Computed values

With DFT (r2SCAN), we obtain for LaYNb2O8 in I-4 (remark: doubtful: the cell and its end members may not have kept one structure) a ΔE_mix vs. I41/a YNbO4 and I41/a LaNbO4 of 13.64 meV/atom.
Calculations on AlInLi2S4 in I-4 with DFT (r2SCAN) yield a mean atomic volume of 21.3 A^3/atom.
With hybrid DFT (HSE06), we obtain for PdMnTiHf in P4mm a mean atomic volume of 15.5 A^3/atom.
Calculations on Sc2Ag3 in I4/mmm with DFT (r2SCAN) yield a ρλ product along [001] of 13.09 10⁻¹⁶ Ω m².